Simulation summary

At the r2SCAN+rVV10 level, Ca6ZrSe8 (space group Fm-3m) shows a number of 4d electrons per zirconium atom in filled states of 2.5, a number of 4p electrons per selenium atom in filled states of 5.2 and a barycentre of the filled part of the Se 4p band referenced to the valence band edge E_v of -1.68 eV. According to r2SCAN+U, Ca2Mn(BO3)2 (space group P-1) has a number of 3d electrons per manganese atom in filled states of 5.2, a barycentre of the filled part of the Mn 3d band referenced to the valence band edge E_v of -2.26 eV, a number of 2p electrons per boron atom in filled states of 1.1, a barycentre of the filled part of the B 2p band referenced to the valence band edge E_v of -5.77 eV, a number of 2p electrons per oxygen atom in filled states of 5.1 and a barycentre of the filled part of the O 2p band referenced to the valence band edge E_v of -4.03 eV. According to DFT-r2SCAN, LaNiAuAl5 (space group Imm2) has a number of 5d electrons per gold atom in filled states of 9.5, a barycentre of the filled part of the Au 5d band referenced to the Fermi energy of -6.49 eV, a number of 3p electrons per aluminum atom in filled states of 2.2 and a barycentre of the filled part of the Al 3p band referenced to the Fermi energy of -3.75 eV. At the DFT-r2SCAN level, ScHfCu4 (space group P4/mmm) shows a number of 3d electrons per scandium atom in filled states of 2.0, a barycentre of the filled part of the Sc 3d band referenced to the Fermi energy of -2.23 eV, a number of 5d electrons per hafnium atom in filled states of 3.4, a barycentre of the filled part of the Hf 5d band referenced to the Fermi energy of -2.65 eV, a number of 3d electrons per copper atom in filled states of 9.7 and a barycentre of the filled part of the Cu 3d band referenced to the Fermi energy of -3.48 eV.